Relaxed structures from a DFT study of Zn on Ga's site next to interstitial Li in GaAs (F-43m)

They can include metastable forms, forms that only their symmetry keeps from distorting, and reference structures, such as a clean host or a free molecule. Many lattices were held, and may come from another functional. Learned potentials proposed many of the starting structures, and made any amorphous part.

A supercell with the defect (108 As, 107 Ga, 1 Li and 1 Zn atoms), relaxed in r2SCAN:
217
Lattice="0 0 -17.0037 17.0042 0 0 0 -17.0043 0" pbc="T T T"
Ga 2.837 -14.173 -17.001
Ga 0 -11.343 -16.99
Ga 5.67 -11.337 -17.002
Ga 14.166 -8.501 -16.995
Ga 5.672 -5.665 -17
Ga 11.329 -5.666 -16.996
Ga 0.003 0.001 -17.001
As 1.417 -15.587 -15.585
As 7.085 -15.587 -15.587
As 12.752 -15.588 -15.587
As 4.252 -12.753 -15.587
As 9.919 -12.754 -15.586
As 15.585 -12.758 -15.583
As 1.418 -9.919 -15.585
As 7.085 -9.919 -15.587
As 12.75 -9.92 -15.584
As 4.251 -7.084 -15.587
As 9.916 -7.086 -15.584
As 15.587 -7.083 -15.586
As 1.417 -4.249 -15.588
As 7.087 -4.25 -15.585
As 12.753 -4.25 -15.587
As 4.252 -1.416 -15.586
As 9.919 -1.417 -15.587
As 15.587 -1.416 -15.587
Ga 0 -14.174 -14.17
Ga 5.669 -14.172 -14.169
Ga 11.336 -14.172 -14.17
Ga 2.836 -11.337 -14.17
Ga 8.502 -11.337 -14.17
Ga 14.169 -11.337 -14.169
Ga 0 -8.5 -14.17
Ga 5.669 -8.501 -14.172
Ga 11.336 -8.501 -14.168
Ga 2.835 -5.665 -14.171
Ga 8.502 -5.666 -14.17
Ga 14.17 -5.665 -14.168
Ga 0 -2.833 -14.17
Ga 5.669 -2.833 -14.169
Ga 11.336 -2.833 -14.17
Ga 2.835 -0.001 -14.169
Ga 8.502 -0.001 -14.17
Ga 14.169 -0.001 -14.17
As 4.252 -15.588 -12.753
As 9.919 -15.588 -12.753
As 15.587 -15.587 -12.754
As 1.419 -12.758 -12.757
As 7.086 -12.754 -12.754
As 12.752 -12.753 -12.753
As 4.254 -9.92 -12.756
As 9.918 -9.919 -12.753
As 15.586 -9.919 -12.755
As 1.417 -7.083 -12.754
As 7.088 -7.086 -12.756
As 12.752 -7.084 -12.753
As 4.251 -4.249 -12.753
As 9.917 -4.25 -12.755
As 15.587 -4.249 -12.752
As 1.417 -1.416 -12.753
As 7.085 -1.417 -12.753
As 12.752 -1.417 -12.754
Ga 2.834 -14.174 -11.336
Ga 8.502 -14.172 -11.337
Ga 14.167 -14.174 -11.338
Ga 0 -11.343 -11.349
Ga 5.67 -11.337 -11.337
Ga 11.334 -11.337 -11.338
Ga 2.839 -8.501 -11.345
Ga 8.504 -8.501 -11.337
Ga 14.175 -8.497 -11.337
Ga 0.002 -5.665 -11.336
Ga 5.676 -5.666 -11.343
Ga 11.333 -5.665 -11.339
Ga 2.832 -2.834 -11.334
Ga 8.502 -2.833 -11.336
Ga 14.169 -2.832 -11.334
Ga 5.667 -0.002 -11.335
Ga 11.336 -0.001 -11.337
Ga 17.002 0.001 -11.338
As 1.418 -15.59 -9.919
As 7.085 -15.588 -9.92
As 12.752 -15.587 -9.92
As 4.254 -12.757 -9.922
As 9.919 -12.753 -9.92
As 15.591 -12.757 -9.923
As 1.426 -9.937 -9.94
As 7.088 -9.92 -9.922
As 12.749 -9.911 -9.923
As 4.262 -7.087 -9.93
As 9.919 -7.084 -9.92
As 15.582 -7.076 -9.919
As 12.746 -4.251 -9.926
As 1.41 -4.243 -9.917
As 7.085 -4.249 -9.919
As 4.25 -1.417 -9.918
As 9.918 -1.417 -9.92
As 15.588 -1.412 -9.924
Ga 0.035 -8.493 -8.553
Ga -0.001 -14.18 -8.502
Ga 5.669 -14.174 -8.502
Ga 11.334 -14.174 -8.505
Ga 14.142 -11.361 -8.53
Ga 2.84 -11.341 -8.507
Ga 8.502 -11.337 -8.504
Ga 5.677 -8.501 -8.506
Ga 11.334 -8.497 -8.497
Ga 8.503 -5.665 -8.503
Ga 2.864 -5.648 -8.532
Ga 14.179 -5.635 -8.494
Ga 5.666 -2.834 -8.499
Ga 11.338 -2.832 -8.504
Ga 16.976 -2.838 -8.489
Ga 2.829 -0.007 -8.496
Ga 8.502 -0.001 -8.503
Ga 14.168 -0.004 -8.504
As 4.251 -15.59 -7.086
As 9.918 -15.587 -7.086
As 15.587 -15.592 -7.085
As 1.423 -12.76 -7.091
As 7.089 -12.758 -7.087
As 12.749 -12.757 -7.081
As 4.271 -9.936 -7.094
As 9.917 -9.919 -7.086
As 15.568 -9.927 -7.104
As 1.447 -7.057 -7.117
As 7.086 -7.083 -7.086
As 12.753 -7.076 -7.09
As 15.591 -4.255 -7.081
As 4.248 -4.243 -7.078
As 9.919 -4.249 -7.086
As 1.416 -1.425 -7.084
As 7.085 -1.416 -7.085
As 12.748 -1.412 -7.085
Ga 2.835 -14.179 -5.666
Ga 8.502 -14.174 -5.668
Ga 14.17 -14.18 -5.669
Ga 0 -11.373 -5.668
Ga 5.682 -11.343 -5.668
Ga 11.322 -11.343 -5.668
Ga 2.882 -8.493 -5.703
Ga 8.502 -8.501 -5.668
Li 17.001 -8.424 -5.672
Ga 5.668 -5.665 -5.67
Ga 11.336 -5.666 -5.666
Zn 0.001 -5.631 -5.667
Ga 8.502 -2.833 -5.668
Ga 14.183 -2.838 -5.696
Ga 0 -0.011 -5.667
Ga 5.671 0.001 -5.665
Ga 11.334 0.001 -5.67
Ga 14.12 -8.493 -5.634
Ga 2.823 -2.837 -5.639
As 1.417 -15.592 -4.251
As 7.087 -15.587 -4.25
As 12.753 -15.59 -4.25
As 4.255 -12.757 -4.255
As 7.087 -9.919 -4.25
As 9.918 -7.084 -4.251
As 1.413 -4.253 -4.255
As 7.084 -4.249 -4.251
As 12.755 -4.243 -4.259
As 4.257 -1.411 -4.251
As 9.919 -1.416 -4.251
As 15.588 -1.425 -4.252
As 9.915 -12.758 -4.249
As 15.582 -12.76 -4.245
As 1.436 -9.927 -4.232
As 12.732 -9.937 -4.242
As 4.25 -7.076 -4.247
As 15.555 -7.057 -4.221
Ga 0.002 -14.18 -2.834
Ga 5.671 -14.173 -2.831
Ga 11.336 -14.174 -2.834
Ga 2.862 -11.361 -2.806
Ga 8.502 -11.337 -2.833
Ga 14.165 -11.341 -2.828
Ga 5.669 -8.496 -2.84
Ga 11.327 -8.501 -2.829
Ga 16.969 -8.492 -2.786
Ga 8.501 -5.665 -2.833
Ga 2.826 -5.634 -2.842
Ga 14.14 -5.648 -2.804
Ga 0.029 -2.837 -2.845
Ga 5.667 -2.832 -2.832
Ga 11.338 -2.835 -2.837
Ga 2.837 -0.003 -2.831
Ga 8.503 -0.001 -2.833
Ga 14.176 -0.007 -2.839
As 4.252 -15.587 -1.416
As 9.919 -15.588 -1.416
As 15.586 -15.59 -1.417
As 1.413 -12.757 -1.413
As 7.085 -12.753 -1.416
As 12.75 -12.757 -1.415
As 4.255 -9.911 -1.413
As 9.916 -9.921 -1.414
As 15.578 -9.936 -1.398
As 1.421 -7.075 -1.419
As 7.085 -7.084 -1.417
As 12.742 -7.087 -1.406
As 4.258 -4.251 -1.41
As 9.919 -4.25 -1.417
As 15.594 -4.243 -1.42
As 1.417 -1.411 -1.411
As 7.086 -1.416 -1.416
As 12.754 -1.417 -1.418
Ga 8.503 -14.172 0.001
Ga 14.17 -14.174 0.001
Ga 11.335 -11.337 0.002
Ga 2.828 -8.496 0.001
Ga 8.5 -8.501 0
Ga 17.002 -5.665 0
Ga 2.836 -2.832 -0.001
Ga 8.503 -2.833 0
Ga 14.173 -2.834 -0.002
Ga 5.67 -0.001 0.001
Ga 11.337 -0.002 -0.001
